{"compound": "In2SeS", "space_group": "P63mc", "method": "r²SCAN", "CBM effective mass [m0]": 0.15}
{"compound": "Na₄Zn₄AsPSb₂", "space_group": "I4mm, No. 107", "method": "PBEsol", "D_calc [g cm⁻³]": 4.528, "mean nearest-neighbour (NN) spacing [Å]": 2.741, "unit cell dimension a [Å]": 5.976, "c-axis length [Å]": 14.43, "mean As–neighbor distance (4 nearest neighbors) [Å]": 2.614, "mean P–neighbor distance (4 nearest neighbors) [Å]": 2.511}
{"compound": "CoCu₂(001)", "space_group": "I4/mmm, No. 139", "system": "22.0 Å film", "method": "r²SCAN", "D(E) averaged from about 0.2 eV below to about 0.2 eV above E_F [states/eV per atom]": 0.659, "spin polarization around the Fermi energy [%]": -57.50, "highest spin magnetic moment among all atomic sites [Bohr magnetons]": 1.851}
{"compound": "Ga₅P₂As₃(010)", "space_group": "Cm, No. 8", "system": "3.9 Å film", "method": "PBEsol+D3", "E_vac − E_CBM [eV]": 3.74}
{"compound": "Ti5VN6", "space_group": "C2/m", "method": "PBEsol", "E_f [eV atom⁻¹]": -1.84}
{"compound": "YLuO3", "space_group": "R3c", "method": "PBE", "CBM effective mass [m0]": 0.44}
{"compound": "TiSiGe", "space_group": "F222", "system": "(110) surface, 8.4 Å film", "method": "PBEsol", "mean nearest-neighbour (NN) spacing [Å]": 2.527, "distance between the top and bottom atomic planes of the slab [Å]": 7.485, "min. internuclear distance [Å]": 2.487}
{"compound": "PdNiGeSi(010)", "space_group": "Pmn2₁, No. 31", "system": "16.6 Å film", "method": "PBE", "D(E) averaged from about 0.2 eV below to about 0.2 eV above E_F [states/eV per atom]": 0.390}